DFT results

## Hf₂BiKO₆ in Amm2, No. 38, +2.4% equibiaxial strain in (001)
PBE+SOC results
theoretical smallest direct gap: 3.165 eV

## Ru3NiSi8 in Cmmm
revPBE results
remark: doubtful: it relaxed to a cell whose proportions differ from the given one's by over 8%
density of states within about 0.4 eV of the Fermi level: 0.433 states/eV per atom

## lead nickel tungstate in Fm3̄m, No. 225
PBE0 results
net moment: 0.20 μB per atom

## ordered InAs₀.₂₅Sb₀.₇₅ in Amm2, No. 38, fixed Ga₄AsSb₃ cell
PET-OMAD-S (machine-learned potential) results
remark: without LO-TO splitting
top optical phonon: 269 cm⁻¹

## chalcopyrite CGSe, -1.6% equibiaxial strain in (001)
PBEsol results
lattice constant a: 5.486 Å
lattice constant c: 11.29 Å
density: 5.691 g/cm³
mean distance to the nearest neighbour: 2.386 Å
shortest distance from Ga to its first shell of neighbours: 2.426 Å
longest distance from Ga to its first shell of neighbours: 2.426 Å
experiment: unstrained CuGaSe2 (chalcopyrite, I-42d): a = 5.612 Å, density 5.56 g/cm³

## Sn₂CuAg₅ in Pmm2, No. 25
revTPSS results
density of states within about 0.2 eV of the Fermi level: 0.264 states/eV per atom

## GeSn₄S₂Te₃ in I4mm, No. 107, under an applied pressure of 1.5 GPa
WC results
volume: 27.2 Å³ per atom

## ordered ZnSe₀.₂Te₀.₈ in R3m, No. 160
revTPSS results
hole mass (harmonic mean over directions): 0.219 m_e